{"compound": "CaTl2Se2", "space_group": "R-3m", "method": "HSE06", "calculated minimum direct band gap [eV]": 1.69, "calculated energy gap including spin-orbit interaction [eV]": 1.28}
{"compound": "Li11CuMo6O24", "space_group": "P1", "method": "HSE06", "calculated minimum direct band gap [eV]": 3.60, "calculated energy gap including spin-orbit interaction [eV]": 3.54, "signed distance to the hull of all other phases (positive above) [meV atom⁻¹]": 4}
{"compound": "Al4MgGeN6", "space_group": "P2_1", "method": "HSE06", "calculated minimum direct band gap [eV]": 4.89, "calculated energy gap including spin-orbit interaction [eV]": 4.89}
{"compound": "HfTe4", "space_group": "Cccm", "method": "HSE06", "calculated minimum direct band gap [eV]": 0.50, "calculated energy gap including spin-orbit interaction [eV]": 0.23}
{"compound": "SnRbGeSiP3", "space_group": "Pnma", "method": "HSE06", "calculated minimum direct band gap [eV]": 1.81}
{"compound": "Sb2SiTe4", "space_group": "R-3m", "method": "HSE06", "calculated minimum direct band gap [eV]": 0.28}
{"compound": "Mg5Ag4Ca5F24", "space_group": "P2_1/c", "method": "HSE06", "calculated minimum direct band gap [eV]": 4.43}
{"compound": "CuC12As4N12F31", "space_group": "P1", "method": "HSE06+D3", "calculated minimum direct band gap [eV]": 3.41, "calculated energy gap including spin-orbit interaction [eV]": 3.40, "density ρ [g/cm^3]": 2.44, "signed distance to the hull of all other phases (positive above) [meV atom⁻¹]": 153}
{"compound": "In2Mg10O13", "space_group": "P-1", "method": "HSE06", "calculated minimum direct band gap [eV]": 5.10}
{"compound": "GdSiSe3", "space_group": "P2_1/c", "method": "HSE06", "calculated minimum direct band gap [eV]": 2.86}
{"compound": "Nb2BaO4", "space_group": "P2_12_12_1", "method": "HSE06", "calculated minimum direct band gap [eV]": 1.53}
{"compound": "AlLa3O6", "space_group": "Cmc2_1", "method": "HSE06", "calculated minimum direct band gap [eV]": 5.85, "calculated energy gap including spin-orbit interaction [eV]": 5.79}
{"compound": "SrLi2SiO4", "space_group": "P3_121", "method": "HSE06", "calculated minimum direct band gap [eV]": 6.68}
{"compound": "LiTlBa2Mg4W2O24P4", "space_group": "C2", "method": "HSE06", "calculated minimum direct band gap [eV]": 3.65, "calculated energy gap including spin-orbit interaction [eV]": 3.67}
{"compound": "Al2CsSbTe2", "space_group": "P-4m2", "method": "HSE06", "calculated minimum direct band gap [eV]": 1.74, "calculated energy gap including spin-orbit interaction [eV]": 1.53}
{"compound": "ordered Cs0.5Li0.5CaReO5", "space_group": "Cmcm", "method": "HSE06", "calculated minimum direct band gap [eV]": 3.21}
{"compound": "monoclinic Sr2SiO4", "method": "HSE06", "calculated minimum direct band gap [eV]": 6.35, "density ρ [g/cm^3]": 4.51, "signed distance to the hull of all other phases (positive above) [meV atom⁻¹]": -51, "measured": "Sr2SiO4 (phase not stated): density = 4.5 g/cm³"}
{"compound": "LaSCl", "space_group": "F-43m", "method": "HSE06", "calculated minimum direct band gap [eV]": 4.57, "calculated energy gap including spin-orbit interaction [eV]": 4.42}
{"compound": "In2PbO4", "space_group": "Pnma", "method": "HSE06", "calculated minimum direct band gap [eV]": 3.42, "calculated energy gap including spin-orbit interaction [eV]": 3.06}
{"compound": "AlCsTe2", "space_group": "I-42d", "method": "HSE06", "calculated minimum direct band gap [eV]": 2.98, "calculated energy gap including spin-orbit interaction [eV]": 2.81}
{"compound": "Pt2Tl2O7", "space_group": "Fd-3m", "method": "HSE06", "calculated minimum direct band gap [eV]": 1.92, "calculated energy gap including spin-orbit interaction [eV]": 1.69}
{"compound": "ordered Mg0.8Cd0.2O", "space_group": "I4/m", "method": "r2SCAN", "calculated minimum direct band gap [eV]": 4.04}
{"compound": "MgRb2I2Cl2", "space_group": "I4/mmm", "method": "HSE06", "calculated minimum direct band gap [eV]": 4.65}
{"compound": "CsAsO3", "space_group": "Pbcm", "method": "HSE06", "calculated minimum direct band gap [eV]": 5.15}